Calculations on monoclinic As2SSe2 (C2/m) with rVV10 yield a frequency of the lowest Γ-point optical mode (negative values denote imaginary frequencies) of 46.41 cm-1.

With PBEsol, we obtain for tetragonal ZrTiSi (I4/mmm) (under biaxial strain of +2.4% in the (001) plane) a frequency of the lowest Γ-point optical mode (negative values denote imaginary frequencies) of 131.8 cm-1.